Al3 Hf8 Pb1 (P422) was studied in DFT (LDA) (remark: doubtful: it includes the strain energy of another functional's geometry), where its excess enthalpy over a mechanical mixture of I4/mcm Hf2Pb and I4/mcm Hf2Al equals -23.48 meV atom⁻¹.